Simulation summary

* BH$_2$OC(CH$_3$)(CHC(CH$_3$)(O)) on Rh(100): rev-vdW-DF2 (remark: this method missed its lab check on binding energies; a lower, chelated state may have been missed; some starts fell apart, so it may be short-lived) ΔG$_{ads}$ (harmonic approximation, 200 °C, 10 Pa) -0.85 eV, ΔG$_{ads}$ (harmonic approximation, 300 °C, 10 Pa) -0.55 eV, ΔG$_{ads}$ (harmonic approximation, 400 °C, 10 Pa) -0.25 eV
* interstitial C near the interface of nitrided SiO2 on the polar faces of 4H-SiC, 0.6 Å into the amorphous SiO2 from interface 2, the C face, (000-1), of 4H-SiC against nitrided SiO2, bonded to 1 C + 1 O at charge +2, bonded to 1 C + 1 O + 1 Si at charge -2: HISS (remark: one site in one model; a metastable level in HSE06; includes a wider rearrangement of the stack; the same calculation in HSE06 missed its lab check) thermodynamic charge-state transition energy (+2/+1) measured from the valence band top of 4H-SiC 0.97 eV, thermodynamic charge-state transition energy (+1/0) measured from the valence band top of 4H-SiC 0.06 eV
* rutile germanium dioxide, Ru atom occupying a Ge lattice site, M$_{tot}$ = 3 μ_B at q = +1, M$_{tot}$ = 2 μ_B at q = 0: HSE06 (remark: such energies were too low in their lab check) vertical optical emission energy, conduction band to defect, charge +1 before capture 2.16 eV, vertical photoionization energy for electron emission from charge state 0 3.59 eV, E$_{em}$^vert (h⁺ capture, initial q = 0) 0.18 eV, vertical photoionization energy for hole emission from charge state +1 1.61 eV
* amorphous indium-gallium oxide (1:5 In:Ga), O atom (bonded to 3 Ga; 2.02 Å from the defect) at interstitial H (charge +1; as a hydroxyl; nearest metals Ga at 2.4 Å, Ga at 2.5 Å, Ga at 2.7 Å, Ga at 2.7 Å and In at 3.5 Å): HSE06 on r²SCAN geometries (remark: such values missed their lab check; a learned potential made the glass; includes a lasting rearrangement of the glass) ¹⁷O quadrupolar coupling constant C_Q 4.97 MHz
* 4H-silicon carbide, complex formed by a vacant Si site and the F interstitial, hexagonal Si site, spin moment 0 μB in charge state +1 and 1 μB in charge state 0: HSE06 + one-dimensional multiphonon theory (remark: the same atoms are lower as another defect; the spin is unsure; the carrier changes its orbital on the way; from an extrapolated curve; such values missed their lab check badly, and real capture can be far faster) hole capture cross-section σ$_p$ at 300 K via direct multiphonon emission, defect charge q = 0 before capture 1.8e-14 cm², hole capture cross-section σ$_p$ at 150 K via direct multiphonon emission, defect charge q = 0 before capture 2.8e-14 cm², hole capture cross-section σ$_p$ at 450 K via direct multiphonon emission, defect charge q = 0 before capture 1.3e-14 cm², direct multiphonon hole capture coefficient at 300 K for the defect in charge state 0 1.6e-07 cm³/s, thermal activation energy of σ$_p$ near 300 K, hole capture by the defect in charge state 0 -0.02 eV
* amorphous indium-zinc oxide (1:2 In:Zn), O atom (of a hydroxyl; neighbours Zn at 2.04 Å (which has 4 O), In at 2.17 Å (6 O), In at 2.24 Å (5 O); H at 0.979 Å; 0.98 Å from the defect) at interstitial H (charge +1; as a hydroxyl; nearest metals Zn at 2.5 Å, In at 2.5 Å, In at 2.7 Å, In at 2.7 Å and In at 2.8 Å), spectrum broadened by 1 eV, photon energies calibrated using the experimental ZnO peak: r²SCAN with half a core hole (remark: such values missed their lab check; a learned potential made the glass) oxygen K-edge photoabsorption onset (defined by σ reaching 0.25 Mb) 533.95 eV, centroid energy of the O K-edge absorption spectrum between 528 and 548 eV 540.22 eV, energy of the 1st of 3 peaks in the oxygen K-edge X-ray absorption spectrum 536.1 eV, hν at the 2nd of 3 O K-edge absorption maxima 540.3 eV, O K-edge XANES peak position (peak 3 of 3) 546.7 eV
* clean MgO(100) surface, surface Mg atom (bonded to 4 O, and to 2 F of the adsorbate; level with the adsorbate-free surface's top heavy atom) beside the adsorbed product of the step WF6 → WF5* + F*, surface coverage 0.71 nm⁻²: r²SCAN on r²SCAN+rVV10 geometries (remark: the product may have lower forms) atoms-in-molecules (AIM) charge on Mg in the ground state 1.68 e, QTAIM charge of Mg in the presence of the core hole, including the hole's charge 2.31 e
* Pd in place of one Si atom in the top plane of the Mo/Si-terminated tetragonal MoSi2(110) surface: r²SCAN+rVV10 on rescaled rev-vdW-DF2 geometries (remark: the same calculation in rev-vdW-DF2 missed its lab check on pure metals) Pd-for-Si substitution energy vs. solid palladium and silicon -0.20 eV, ΔE$_{seg}$ (this site minus the equivalent site at 4.5 Å depth) -2.80 eV
* oxygen vacancy in amorphous indium–tin oxide (In:Sn atomic ratio 1:1): HISS (remark: a learned potential made the glass; leaves out levels buried in the valence band; some of its traps are shallow in r2SCAN, and may ionise in a larger cell) standard deviation over sites of the occupied Kohn-Sham defect level, charge 0 0.36 eV
* GaAs (F-43m) with Hg on 6.25% of the Ga sites (1.4×10²¹ cm⁻³), periodic array of neutral dopants, at the undoped r2SCAN lattice: r2SCAN mean linear eigenstrain of the cell 0.432 %, ratio of linear lattice strain to dopant concentration, ε/N 3.15 Å3
* amorphous gallium-zinc oxide (1:2 Ga:Zn), O atom (neighbours Ga at 1.82 Å (which has 4 O), Zn at 1.92 Å (4 O), Zn at 1.93 Å (4 O); 2.99 Å from the defect) at an O vacancy (charge 0; the missing O was bonded to 4 Zn; nearest metals Zn at 1.5 Å, Zn at 1.5 Å, Zn at 1.8 Å, Ga at 2.9 Å and Zn at 3.0 Å), spectrum broadened by 1 eV, photon energies calibrated using the experimental ZnO peak: r²SCAN with a full core hole (remark: such values missed their lab check; a learned potential made the glass) oxygen K-edge photoabsorption onset (defined by σ reaching 0.25 Mb) 532.17 eV, centroid energy of the O K-edge absorption spectrum between 528 and 548 eV 538.61 eV, energy of the absorption maximum in the single-peaked O K-edge spectrum 537.1 eV
* reaction CH4* → CH3* + H* on Ru/Si-terminated CsCl-type RuSi(110) precovered with 8.2 CH3 per nm², in-plane cell area 0.97 nm²: rev-vdW-DF2 (remark: this method missed its lab check on clean surfaces' barriers; the surface itself rearranges; the layer rearranges into a higher form than its reference, and a lower one may exist; the barrier may be too high, as the path starts above the reactants' lowest state) transition-state energy relative to the separately adsorbed products 0.44 eV
* SiH$_2$Cl$_2$* → SiHCl$_2$* + H* on I-precovered, Si-terminated TaSi$_2$(10$\bar{1}$2) (6.5 I/nm²), in-plane cell area 1.53 nm²: harmonic transition-state theory on RPBE//rev-vdW-DF2 (remark: the barrier may be too high, as the path starts above the reactants' lowest state; the layer rearranges into a higher form than its reference, and a lower one may exist; the search may have missed a lower arrangement of the layer) log10 of the unblocked reaction probability per gas-surface encounter at 300 °C (no blocking by the layer) -38.2
* amorphous SiO$_2$ with a free OH coverage of 1.4 per nm², reaction Si(OCH3)2* + CH3OH(g) → Si(OCH3)3* + H* (on O) at a top Si atom (originally bonded to 4 O), surface area of 1.45 nm² per cell: rev-vdW-DF2//r²SCAN+rVV10 (remark: not checked against measurements; a state may be metastable; another Si also takes a fifth neighbour, which the equation doesn't show; one patch of a glass that a learned potential made; the site is in a strained three-membered ring; the surface is metastable, as it has a lower form) energy change on ligand uptake -0.93 eV
* amorphous indium gallium zinc oxide with an atomic ratio of In:Ga:Zn = 4:1:1, Zn atom (bonded to 4 O at 1.94 to 2.11 Å), non-defective cell, melt-quench realization 6: HSE06 on r²SCAN geometries (remark: such values missed their lab check; a learned potential made the glass; the sign means little, as η is near 1) QCC C_Q for Zn-67 -18.5 MHz
* amorphous indium-gallium oxide (1:2 In:Ga), Ga atom (bonded to 4 O; 3.36 Å from the defect) at interstitial H (charge -1; as H on metal; nearest metals Ga at 1.7 Å, In at 1.9 Å, In at 2.4 Å, Ga at 2.9 Å and Ga at 3.4 Å): HSE06 on r²SCAN geometries (remark: such values missed their lab check; a learned potential made the glass; usually not the lowest form at this charge) quadrupole interaction constant C_Q of the ⁷¹Ga nucleus 23.0 MHz
* the reaction Al(C2H5)2(acac)* → Al(C2H5)2* + acac* on Al/Ru-terminated RuAl(110), acac: acetylacetonate: RPBE//rev-vdW-DF2 E$_a$,app (from the gas-phase reactant) 0.77 eV
* WSSe (Se-W-S upward) atop WSSe (S-W-Se upward) in the stacking halfway from AbA BcB to AbA CaC, vertical pressure P$_z$ = 1 GPa, site labels in bottom-up order, uppercase anions: optB86b-vdW (remark: not checked against measurements; sensitive to the choice of valence shells) ΔH relative to AbA BcB 19.87 meV per unit cell, interlayer spacing d (between the facing atomic planes) 3.232 Å
* amorphous InGaZnO$_4$ generated with a cooling rate of 270 K/ps, O atom (neighbours Ga at 1.89 Å (which has 4 O), Ga at 1.97 Å (4 O), In at 2.16 Å (4 O); 2.27 Å from the defect) at an O vacancy (charge +2; the missing O was bonded to 2 In and 1 Ga; nearest metals Ga at 2.1 Å, In at 2.4 Å, In at 2.8 Å, Ga at 3.5 Å and In at 3.8 Å), spectrum broadened by 1 eV, photon energies calibrated using the experimental ZnO peak: r²SCAN with a full core hole (remark: not checked against measurements; a learned potential made the glass; includes a lasting rearrangement of the glass) O K-edge σ$_{abs}$ at peak 1 of 3 1.12 Mb, σ$_{peak}$ (O K-edge, 2nd of 3 peaks) 0.54 Mb, peak absorption cross section σ$_{peak}$ at the oxygen K edge (3rd peak out of 3) 0.48 Mb
* product complex of the gas-phase ligand exchange WH2Cp2 + TiCl4 → WHCp2Cl + TiHCl3, total electron spin 0: r²SCAN-D4//ωB97X-D3(BJ) (remark: not checked against measurements) enthalpy relative to the separated reactants at 298 K 51.7 kJ mol⁻¹
* amorphous indium gallium zinc oxide with an atomic ratio of In:Ga:Zn = 5:1:6, O atom (bonded to 3 In and 1 Zn; 2.52 Å from the defect) at an O vacancy (charge +2; the missing O was bonded to 3 In; nearest metals In at 2.1 Å, In at 2.3 Å, In at 2.4 Å, In at 3.0 Å and In at 3.2 Å): r2SCAN (remark: such values missed their lab check; a learned potential made the glass) ¹⁷O quadrupolar coupling constant C_Q -2.73 MHz, quadrupole asymmetry parameter η 0.69
* amorphous indium-zinc oxide (1:5 In:Zn), Zn atom (bonded to 4 O; 2.50 Å from the defect) at interstitial H (charge -1; as a hydroxyl; nearest metals Zn at 2.5 Å, Zn at 2.6 Å, Zn at 2.6 Å, Zn at 2.7 Å and In at 2.7 Å): r2SCAN (remark: not checked against measurements; a learned potential made the glass; it may ionize in a larger cell; metals trap two of the electrons, and in HSE06 such forms are almost never as stable as charge +1; includes a lasting rearrangement of the glass; without the cell's charged background, about 0.2 eV higher per unit of positive charge; with the core hole its sign may differ) ΔE$_B$(Zn 1s, initial state) with respect to the pristine-film Zn average 0.17 eV, initial-state Zn 1s core-level shift (CLS) from the same atom's binding energy in the pristine structure 0.34 eV
* vacuum-separated Hf$_{0.5}$Zr$_{0.5}$O$_2$ ($\bar{1}$11) slab containing 6 cation layers and constructed from the monoclinic structure (space group P21/c), Hf and Zr in alternate planes, with 2 H2O taken up on each face, doped with 1 Ge for Hf per 44 Å² cell, dopants in the middle layers: r²SCAN+rVV10 (remark: not checked against measurements; sensitive to the arrangement of H; the k-mesh can miss a band edge) ionisation energy at the face with the higher vacuum level before doping 6.54 eV, ionization energy of the face with the lower pre-doping vacuum level 6.49 eV, χ at the face whose vacuum level was higher before doping 2.52 eV, electron affinity at the face with the lower pre-doping vacuum level 2.46 eV, calculated band gap (counting any surface states) 4.02 eV
* gas-phase insertion Ru(CH3)Cp(CO)2 + SiF2 → Ru(SiF2CH3)Cp(CO)2: r²SCAN-D4//ωB97X-D3(BJ) (remark: the same calculation in ωB97M-V missed its lab check on transition metals' reaction enthalpies) H(products) − H(reactants) at 298 K -310.4 kJ mol⁻¹
* hydroxylated α-Al$_2$O$_3$(1$\bar{1}$02) with 4.1 μ1-OH and 4.1 bridging OH per nm², ordered monolayer of the aminosilane C12H29NSi (O-H* + R-SiMe2(NMe2) → O-SiMe2R* + HNMe2, R = octyl), grafting density 2.74 molecules/nm², 2 per simulation cell: BEEF-vdW on rev-vdW-DF2 geometries (remark: not checked against measurements) monolayer formation energy per molecule from the uncoated substrate and the vapor (negative values favorable) -1.15 eV
* gaseous SeMe(OtBu), name: (tert-butoxo)(methyl)selenium: binary-encounter-Bethe (BEB) theory on Hartree-Fock orbitals with an ωB97M-V threshold (remark: not checked against measurements) total ionisation cross section σ$_{ion}$ for 70 eV electrons 18.7 Å², total ionisation cross section σ$_{ion}$ for 100 eV electrons 18.2 Å², total ionisation cross section σ$_{ion}$ for 200 eV electrons 14.4 Å², total ionisation cross section σ$_{ion}$ for 500 eV electrons 8.45 Å², total ionisation cross section σ$_{ion}$ for 1000 eV electrons 5.11 Å²
* hexagonal lanthanum oxide, complex formed by a Ge atom occupying a La lattice site and a N atom occupying an O lattice site, charge +3, spin 1/2, on the O site with 4 La at a mean 2.39 Å, about C1 symmetry, nucleus: La with 7 O at 2.32 to 2.85 Å and 1 N at 2.86 Å, 2.86 Å from the atom with the most spin: HSE06 (remark: the isotropic part lacks core polarization) lanthanum-139 principal hyperfine constant closest to zero -9.11 MHz, principal ¹³⁹La hyperfine coupling of second-largest magnitude -16.7 MHz, largest-magnitude principal value of the ¹³⁹La hyperfine tensor -21.2 MHz
* titanium monosilicide [#62], at stoichiometry: RPBE + transition-state theory with r²SCAN vibrations (remark: the same calculation in r2SCAN missed its lab check on diffusion in compounds; leaves out a mechanism that could be faster; a lower path may exist) lg(D$_{∥c}$/(cm²/s)) for net, non-tracer transport of complete formula units, T = 100 °C -70.8, lg(D$_{∥c}$/(cm²/s)) for net, non-tracer transport of complete formula units, T = 300 °C -45.6, lg(D$_{∥c}$/(cm²/s)) for net, non-tracer transport of complete formula units, T = 400 °C -38.7
* the gas-phase abstraction WH2Cp2 + F → WHCp2 + HF: PW6B95-D3(BJ)//ωB97X-D3(BJ) (remark: the same calculation in ωB97M-V missed its lab check on transition metals' reaction enthalpies; strong spin-orbit coupling is left out) H(products) − H(reactants) at 298 K -253.2 kJ mol⁻¹
* bare TiN(100), ordered monolayer of the alcohol C10H5F17O (R-OH → RO* + ½ H2, R = 1H,1H,2H,2H-perfluorodecyl), 3.74 molecules per nm², 2 per cell: BEEF-vdW on rev-vdW-DF2 geometries (remark: this kind of calculation missed its lab check; such changes were mostly too negative) work function shift relative to the uncoated surface 2.07 eV
* rutile SnO2 [P42/mnm], Ga on Sn's site next to Sb on Sn's site, charge +1, spin 1/2, about Cs symmetry, nucleus: Sn with 6 O at 2.00 to 2.18 Å, 2.18 Å from the atom with the most spin: HSE06 spin density integrated over the atom's Voronoi cell -0.006 electrons, s-projected spin magnetization within the atom's PAW sphere -0.003 electrons, site-projected net spin of p character (PAW sphere) -0.006 electrons, N$_d$↑ − N$_d$↓ in the atom's PAW sphere -0.003 electrons, N$_f$↑ − N$_f$↓ in the atom's PAW sphere 0.001 electrons
* zinc orthostannate [#91], W atom occupying a Zn lattice site, Wyckoff 4a site, 6-fold coordinated by O, mean neighbour distance 2.13 Å: HSE06 (remark: a lower state may be missing) zero-phonon energy for electron capture at a centre of charge +4 1.95 eV, Franck–Condon shift for electron capture at charge +4 0.90 eV, mean phonon energy of the q → q − 1 electron-capture transition with q = +4 74 meV, S (Huang–Rhys, lower bound) for e⁻ capture at q = +4 12.3, classical barrier for electron capture by multiphonon emission at a center of charge +4 0.30 eV, photoluminescence peak energy for radiative recombination of a conduction-band electron with the defect in charge state +4 1.04 eV